Simulation summary

According to r²SCAN with HSE06 band edges, interstitial H in ZnAlPSe in R3m (in the growth that favours it most) has an E_form (EF at midgap) of 2.29 eV. According to r²SCAN+rVV10 with HSE06 band edges, interstitial H in KLi2AsSe4 in I-42m (in the growth that favours it most) has an E_form (EF at midgap) of 1.34 eV.